Within DFT (LDA), tetragonal SrCaSe6 (P-4, tetragonal) is found to have a volume of 22.9 Å³ per atom.